DFT results

[TASK] near-interfacial C-site Si in the SiO2/4H-SiC(1-100) system, distance to interface 1: 0.7 Å, within 4H-SiC, site coordination: 4 Si (remark: one site in one model; includes a wider rearrangement of the stack; a charge may be bound only by the small cell; the same calculation in HSE06 missed its lab check): effective Hubbard correlation energy U of the defect at charge +1 = 0.00 eV
[DFT (r2SCAN)] interstitial O near the interface of SiO2 on the polar faces of GaN, 0.8 Å into the amorphous SiO2 from interface 1, the Ga face, (0001), of GaN against SiO2, bonded to 2 Ga + 1 Si at charge +1, bonded to 1 Ga + 1 Si at charge -2 (remark: one site in one model; the defect moves or rebonds away from this site; the same calculation in HSE06 missed its lab check): effective Hubbard correlation energy U of the defect at charge 0 = 1.47 eV, effective Hubbard correlation energy U of the defect at charge -1 = -0.07 eV